Computed values

r²SCAN, Reuss's bound at 300 K predicts that ErCo3Si2 (Imma) has a Reuss bulk modulus at 300 K by r2SCAN of 179.7 GPa. r²SCAN+rVV10 gives the potassium mercury selenide K₂HgSe₂ (I4/mmm) a density of 3.95 g/cm³, an energy above competing phases of 19 meV/atom and a cohesive energy of 2.57 eV/atom. r2SCAN meta-GGA gives LuZn4 (I4/mmm) a density of 8.50 g/cm³, an energy above competing phases of 36 meV/atom, a cohesive energy of 2.33 eV/atom and a states at Fermi level of 0.44 per eV per atom. r2SCAN meta-GGA predicts that RhCuGaAl intermetallic (Cmme) has a volume of 13.2 Å³/atom.